GaAl2As3 [C2221] by r2SCAN -> mass density 4.221 g/cc, average nearest-neighbor distance ⟨d_NN⟩ 2.456 angstrom, a-axis lattice constant 5.674 angstrom, lattice parameter b 17.03 angstrom, unit-cell parameter c 5.676 angstrom, mean As-site bond distance (CN = 4) 2.457 angstrom
AsPO2F6 [P-1] by r²SCAN+D3(BJ) -> a-axis lattice constant 5.413 angstrom, lattice parameter b 6.956 angstrom, unit-cell parameter c 7.086 angstrom, mass density 3.260 g/cc, average nearest-neighbor distance ⟨d_NN⟩ 1.609 angstrom, minimum first-shell coordination distance d_min of F 1.511 angstrom
lithium indium oxide Li5InO4 [P2/m] by r2SCAN -> enthalpy of formation -2.0 eV per atom
half-Heusler TaIrGe by MN12-L -> effective mass of electrons 0.28 m0
BaAg2SiS2Te2 [C2] by r2SCAN -> average volume per atom 28 Å³/atom
C15 NbCr2, +0.8% uniaxial strain along [001] by PET-OMat-S (machine-learned potential) -> lowest zone-center optical phonon frequency (negative if imaginary) 187.2 1/cm
cadmium tin oxide Cd2Sn3O8 [C2/m], at 3 GPa by HSE06 -> calculated electronic band gap 3.1 eV
calcium tin sulfide Ca2SnS3 [P-3m1] by PBEsol -> enthalpy of formation -1.6 eV per atom